Simulation summary

formula & symmetry & case & functional & remark & EA [eV] \\
\hline
trigonal Sn2NiF6 & #147 & free-standing 2D crystal, 2 monolayers & LDA+U & - & 3.9 \\
tetragonal Ti2RuNiSb2 & #122 & (110) facet, slab thickness = 8.5 Å & TASK & - & 3.5 \\
Sr2SnS3 & C2/c & (001) surface, 11.9 Å film & SG4 & - & 1.6 \\
monoclinic WSTe & #6 & free-standing 2D crystal, 1 layer thick & HSE06+D3 & - & 3.5 \\
imiterite (Ag2HgS2) & P21/c & (100) surface, 11.6 Å film & r2SCAN & - & 4.7 \\
rhombohedral Pb2CdSn2S5 & #166 & (11-20) facet, slab thickness = 8.1 Å & HSE06 & - & 3.2 \\
AcLaS4 & - & thin film exposing the (010) face, ca. 8 Å thick, in the ordered crystal's own setting, outermost Ac sites occupied by Sc & SOGGA & - & 3.6 \\
hexagonal NaGaSi & #194 & (11-20) facet, slab thickness = 6.1 Å & HISS & - & 4.2 \\
tetragonal ordered SrSe0.8Te0.2 & #87 & (100) facet, slab thickness = 9.9 Å & HSE12s+SOC & - & 2.0 \\
Ge2BiSb3Te8 & Pm & sheet, 1 layer & optB88-vdW & doubtful & 4.8 \\
tetragonal PbSnSe2 & #129 & (100) facet, slab thickness = 6.5 Å & MS0 & - & 4.0 \\
MgCd2S3 & Immm & (001) surface, 11.3 Å film & HSE06 & - & 4.4 \\
orthorhombic SrMg2O3 & #71 & (100) facet, slab thickness = 10.0 Å & r2SCAN+D3(BJ)-ATM & - & 1.7 \\
Sc2S3 & Fddd & (001) surface, 16.4 Å film & LDA & - & 4.6 \\
HfSnPtSe6 & - & vanadium at the Sn position in a sheet, on 1 of 4 sublattice sites & r2SCAN & - & 5.7 \\
KCuH2 & C2/m & (110) surface, 8.3 Å film & PBEsol & - & 1.7 \\
monoclinic CsInBr2 & #15 & (001) facet, slab thickness = 6.7 Å & sX-LDA & - & 2.1 \\
ZrTiI4 & - & Nb substituting for Zr in a sheet, 1 in 6 & r2SCAN & - & 3.7 \\
tetragonal SrGaN & #129 & (100) facet, slab thickness = 5.7 Å & mBEEF & - & 3.3 \\
In3Al2P3Sb2 & Cm & (010) surface, 4.2 Å film & HSEsol & - & 3.5 \\
Cd2Zn3Se5 & I-4m2 & (100) surface, 6.1 Å film & r2SCAN+D3(BJ)-ATM & - & 3.8 \\
BiSb3S2Te4 & Pm & sheet, 2 layers & TASK & doubtful & 3.7 \\
Cu2ZnI4 & I-42m & (101) surface, 15.9 Å film & r2SCAN & - & 3.0 \\
hexagonal BiSF & #186 & (11-20) facet, slab thickness = 8.1 Å & N12 & - & 3.3 \\
monoclinic MgCdSSe & #8 & (010) facet, slab thickness = 8.3 Å & HSE06 & - & 3.5 \\
trigonal GaAl2N2P & #156 & (11-20) facet, slab thickness = 5.0 Å & PBEsol & - & 4.3 \\
triclinic AuGaBrI3 & #1 & free-standing 2D crystal, 1 layer thick & TASK & doubtful & 3.4 \\
rhombohedral In3Ga2P4Sb & #160 & (11-20) facet, slab thickness = 6.2 Å & HSE06 & - & 4.5 \\
tetragonal FeWO4Cl & #129 & free-standing 2D crystal, 1 layer thick & PBEsol+U & not the ground state & 5.8 \\
AgAlTe2 (silver aluminum ditelluride) & - & thin film exposing the (010) face, parent-cubic {110} orientation, with a thickness of about 9 Å & PBEsol+D3(BJ) & - & 4.1 \\
eta-uranic oxide & - & (100) facet, slab thickness = 10.4 Å & N12 & - & 5.2 \\
tetragonal Sr2OPo & #129 & (100) facet, slab thickness = 9.6 Å & HSE06 & - & 2.1 \\